First-principles data

We ran r2SCAN+rVV10 on a hydroxylated bixbyite In$_{2}$O$_{3}$(111) slab with 3.4 OH_br per nm² plus 0.6 adsorbed HF per nm² (1.78 nm² cell) and found that its average Bader charge, before surface modification, on surface O atoms that receive 1 added H is -1.24 e, its mean net atomic charge (Bader) after modification, surface O with 1 added H neighbors is -1.26 e, its ⟨d(O–In)⟩ of the intact back bonds before modification for surface O bonded to 1 of the added H atoms is 2.126 Å and its mean interatomic distance along intact O–In back bonds in the modified surface, for surface O binding 1 added H is 2.263 Å.
When a Ga atom (bonded to 5 O; 3.73 Å from the defect) at an O vacancy (charge 0; the missing O was bonded to 2 Ga and 1 Zn; nearest metals Ga at 1.5 Å, Ga at 1.6 Å, Zn at 2.0 Å, Zn at 2.7 Å and Zn at 3.6 Å) in amorphous Ga-Zn oxide (Ga:Zn = 1:2) is calculated with LAK on r2SCAN geometries (remark: such values missed their lab check; a learned potential made the glass; the sign means little, as η is near 1), the ⁷¹Ga quadrupole coupling constant (C_Q) is 31.0 MHz.
We ran optB88-vdW//r2SCAN+rVV10 on the reaction EtOH → OEt* + H* (by O-H scission; EtOH = ethanol) on bare Ru(0001) (1.01 nm² cell) (remark: r2SCAN+rVV10 missed its lab check on barriers) and found that its E$_{TS}$ − E$_{IS}$, with the adsorbed state as initial state (IS) is 0.78 eV and its transition-state energy relative to the separated reactants is -0.07 eV.
When the reaction PhCOOH → C7H5O2* + H* (by O-H scission, opening one of the surface's Si-O bonds; PhCOOH = benzoic acid) on amorphous SiO2 with 4.1 OH per nm² (1.45 nm² cell) is calculated with rev-vdW-DF2//r2SCAN+rVV10 (remark: not checked against measurements; one patch of a glass that a learned potential made; the slab has a lower form), the reaction energy from the separated reactants to the adsorbed products is -0.50 eV.
When anatase TiO2 with 4 Y for Ti and 2 O vacancies in 8 formula units (lowest arrangement found, stress-free, space group C2/c) is calculated with PBEsol (remark: not checked against measurements; the anatase cell is probably only metastable; the anatase cell is partly reconstructed), the calculated band gap is 3.99 eV.
When the reaction Co(iPr-dad)2(g) + Al(CH3)3(g) → CoAl(s) + 5 CH3CCH(g) + 4 HCN(g) + 17/2 H2(g) (iPr-dad: 1,4-diisopropyl-1,4-diazabutadiene) is calculated with rev-vdW-DF2 (remark: this method missed its lab check, putting depositions too far uphill), the electronic energy of reaction is 17.77 eV, the ΔG$_{rxn}$ (200 °C, each gas at 1 bar) is 4.64 eV, the ΔG$_{rxn}$ (300 °C, each gas at 1 bar) is 2.40 eV and the ΔG$_{rxn}$ (400 °C, each gas at 1 bar) is 0.16 eV.
We ran r²SCAN on gold dialuminide (AuAl$_{2}$) [#225] (fluorite-type structure, in tension along [111], other stresses relaxed) and found that its true stress in tension at 15% strain is 15.7 GPa, its true stress in tension at 17.5% strain is 16.9 GPa, its true stress in tension at 20% strain is 17.6 GPa, its true stress in tension at 22.5% strain is 17.8 GPa, its true stress in tension at 25% strain is 17.5 GPa and its true stress in tension at 27.5% strain is 16.4 GPa.
We ran DD-r2SCAN on V$_{\mathrm{B}}$ in zinc-blende boron nitride (in its lowest form at each charge) (remark: not checked against measurements) and found that its trap level E$_{t}$ − E$_{v}$ (−/0) is 2.68 eV, its pressure coefficient of ε(0/-1) − E$_{V}$ is 3 meV/GPa and its ∂(E$_{CBM}$ − ε(0/-1))/∂P is 1 meV/GPa.
When an O atom (bonded to 4 In; 3.08 Å from the defect) at an O vacancy holding two H (charge 0; as two H on metals; the missing O was bonded to 4 In; nearest metals In at 2.1 Å, In at 2.2 Å, In at 2.7 Å, In at 3.0 Å and In at 3.5 Å) in In-Zn-O in the amorphous phase (In:Zn at. ratio 2:1) is calculated with r²SCAN (remark: such values missed their lab check; a learned potential made the glass; the structure isn't a minimum in HSE06), the ¹⁷O quadrupolar coupling constant C_Q is -2.18 MHz and the electric-field-gradient (EFG) asymmetry η is 0.47.
We ran ωB97M-V//ωB97X-D3(BJ) on the gas-phase dissociation AsF⁻ → As⁻ + F (remark: not checked against measurements) and found that its fragmentation energy at 0 K is 4.46 eV.
We ran r2SCAN+rVV10 on As on Se's site in free-standing monolayer 2H-MoSe2 (remark: such values missed their lab check) and found that its trap level E$_{t}$ − E$_{v}$ (−/0) is 0.43 eV, its trap depth E$_{c}$ − E$_{t}$ (−/0) is 1.14 eV and its CTL (0/-1) w.r.t. vacuum is -5.15 eV.
When subsurface O_i beneath Al/Sc-terminated Al$_{3}$Sc(111) (the most weakly bound atom of an adsorbed layer of 10.3 O atoms/nm² (9 per cell), with the others left on the surface, most stable site up to 2.15 Å deep) is calculated with rev-vdW-DF2 (remark: the layer reconstructs the surface, and other reconstructions may be lower), the frozen-host frequency of the lowest-lying of the three vibrational modes of the oxygen atom is 358 1/cm, the O vib. freq. (fixed host, 2nd highest of 3 modes) is 449 1/cm and the highest of the three vibrational frequencies of O (host atoms fixed) is 616 1/cm.
When the dissociation of gas-phase MnCl$_{2}$⁺ into MnCl⁺ and Cl is calculated with ωB97M-V//ωB97X-D3(BJ) (remark: not checked against measurements), the fragmentation energy at 0 K is 1.60 eV.
When dissociation of adsorbed CH$_{3}$C(O)CHC(CH$_{2}$)O into CH$_{3}$CCHC(CH$_{2}$)O* and O* on Al-terminated θ-CuAl$_{2}$(001) is calculated with r2SCAN+rVV10//rev-vdW-DF2 (remark: the same calculation in rev-vdW-DF2 missed its lab check), the activation energy from the adsorbed reactant is 0.27 eV.
When an isolated neutral Cl–Ta atom pair (lowest electronic state found, relative to the separate atoms) is calculated with scalar-relativistic MP2 (remark: not checked against measurements), the interaction energy at a separation of 0.4 Å is 3351.8 eV, the interaction energy at a separation of 0.45 Å is 2358.2 eV, the interaction energy at a separation of 0.5 Å is 1685.7 eV, the interaction energy at a separation of 0.6 Å is 919.3 eV, the interaction energy at a separation of 0.7 Å is 541.9 eV and the interaction energy at a separation of 0.8 Å is 331.2 eV.
We ran scalar-relativistic r2SCAN on an isolated neutral Sr–Ag atom pair (lowest electronic state found, the interaction energy over the bare nuclei's repulsion) (remark: not checked against measurements) and found that its screening function of the repulsive pair potential at 0.3 Å is 0.124, its screening function of the repulsive pair potential at 0.35 Å is 0.0985, its screening function of the repulsive pair potential at 0.4 Å is 0.0796, its screening function of the repulsive pair potential at 0.45 Å is 0.0630, its screening function of the repulsive pair potential at 0.5 Å is 0.0507 and its screening function of the repulsive pair potential at 0.6 Å is 0.0345.